Ba1 F10 Ga2 Sr1 (space group C2); DFT-PBEsol (remark: doubtful); directionally averaged hole effective mass (harmonic mean) 8.803 m_0
Sr2TeSe2 (space group I4/mmm); DFT-r2SCAN; directionally averaged hole effective mass (harmonic mean) 0.593 m_0
Mn1 O6 Pb1 W1 (space group P312); BEEF-vdW; directionally averaged hole effective mass (harmonic mean) 0.637 m_0; maximum spin magnetic moment on a single atom 2.774 Bohr magnetons
Al1 As1 B3 P3 (space group Cm); LAK; directionally averaged hole effective mass (harmonic mean) 0.344 m_0
Sn2SSe, sheet; SCAN; directionally averaged hole effective mass (harmonic mean) 0.151 m_0
R-Nb2O5 (space group C2/m), +2.4% uniaxial strain along [001], other dimensions held; vdW-DF3-opt1; directionally averaged hole effective mass (harmonic mean) 1.982 m_0; E(ε) − E(0) 5.217 meV/atom; σ_uniaxial (tensile > 0) 4.847 GPa
C10H10Cl2CdN6O2 (space group P-1), +2.4% biaxial strain in the (001) plane, other dimensions held; rVV10 (remark: doubtful); directionally averaged hole effective mass (harmonic mean) 2.756 m_0
C20H17ClN2O4 (space group P1), at 4.5 GPa; MVS (remark: doubtful); directionally averaged hole effective mass (harmonic mean) 2.291 m_0
ZrGeO4 (space group R-3m); DFT-r2SCAN; directionally averaged hole effective mass (harmonic mean) 0.972 m_0
C18H16N2O4 (space group P-1), at 3 GPa; PBEsol+D3(BJ) (remark: doubtful); directionally averaged hole effective mass (harmonic mean) 4.849 m_0
AsFCl2 (space group Cm), at 4 GPa; r2SCAN+D3(BJ) (remark: doubtful: it relaxed to a cell whose proportions differ from the given one's by over 8%); directionally averaged hole effective mass (harmonic mean) 1.175 m_0
C14H18Ag2Cl4N2 (space group C2/m); rVV10 (remark: doubtful); directionally averaged hole effective mass (harmonic mean) 2.646 m_0